Simulation summary

[r2SCAN molecular dynamics] surface obtained by adding 3.1 O atoms per nm² to bare Al(100), recoil ejection of O from the surface, kick along the outward normal to the O atom, which has 3 O-Al bonds to the surface and is outermost, 1.27 nm² cell at 0 K (remark: not checked against measurements): estimated outward kinetic energy of the ejected O atom after a recoil of 10.07 eV = 0.34 eV, estimated outward kinetic energy of the ejected O atom after a recoil of 10.51 eV = 1.18 eV, estimated outward kinetic energy of the ejected O atom after a recoil of 11.45 eV = 2.46 eV